First-principles data

Crystal  Symmetry  Functional  Volume [Å³ per atom]
CoPtCu10  #12  r²SCAN+rVV10  12